We ran LC-ωPBE-D3(BJ)/SMD//B3LYP-D4 on the aqueous cleavage of the Si-H bond of SiH-H on an edge of a ten-atom cage cut from silicon and capped with H, as on a (100) face (a cluster model of silicon) by HF2⁻ (3 further explicit waters, etchant at 1 mol/L, associative path) (remark: this method missed its lab check; a structure keeps a stray imaginary mode; the vibrations don't confirm a saddle) and found that its relative Gibbs energy of TS1 (Si-F formation, 25 °C, separated reactants taken as zero) is 109.1 kJ mol⁻¹. When the aqueous cleavage of the Si-O bond of SiF3-OSO2OH (a cluster model of SiO2 in sulfuric acid) by OH⁻ (3 further explicit waters, etchant at 1 mol/L, associative path) is calculated with PBE0-D3(BJ)/SMD//B3LYP-D4 (remark: this method missed its lab check; no saddle was found, so a constrained structure stands in for it; in ωB97M-V/SMD it lies below a neighboring minimum, so is no barrier from that side), the relative Gibbs energy of TS1 (Si-O formation, 25 °C, separated reactants taken as zero) is -135.2 kJ mol⁻¹. We ran r2SCAN-D4/SMD//B3LYP-D4 on the oxidation reaction between H2SO5(aq) and the silicon-carbon bond of SiF3-CH3 (cluster representation of a low-permittivity organosilicate) (3 further explicit waters, etchant at 1 mol/L, its parts already together, multistep oxidation) (remark: this method missed its lab check; in ωB97M-V/SMD it lies below a neighboring minimum, so is no barrier from that side) and found that its ΔG at 25 °C from the separated reactants to the first transition state (Si–O bond formation with hydrogen transfer) is 61.8 kJ mol⁻¹. We ran ωB97M-V/SMD//B3LYP-D4 on Si-H bond cleavage in Si(GeH3)2(SiH3)-H (SiGe cluster model) by aqueous HF (3 further explicit waters, etchant at 1 mol/L, associative path) (remark: this method missed its lab check; in ωB97M-V/SMD it lies below a neighboring minimum, so is no barrier from that side) and found that its ΔG_TS1 vs. isolated reactants (Si–F bond making plus 2 H transfers, T = 25 °C) is 79.9 kJ mol⁻¹.